Task: estimate the DFT-r2SCAN result for a (100)-oriented surface of CuTiSb (I4/mmm, tetragonal) (11.6 Å thick film).
Answer: theoretical bandgap energy 0.00 eV

Q: What does HISS give for a (11-20)-oriented surface of Co$_{2}$BaF$_{6}$ (P-31m, trigonal) (5.3 Å thick film)?
A: The theoretical bandgap energy is 6.16 eV.

Task: estimate the HSE03 result for ordered MgGeS$_{1.5}$Te$_{1.5}$ (Cm, monoclinic).
Answer: theoretical bandgap energy 0.00 eV

Q: What does DFT-HSE06 give for a (001)-oriented surface of CdAuRbS$_{2}$ (Pcca, orthorhombic) (10.4 Å thick film)?
A: The theoretical bandgap energy is 1.45 eV.
Experimentally, bulk CdAuRbS2 (orthorhombic) has a band gap of 2.81 eV.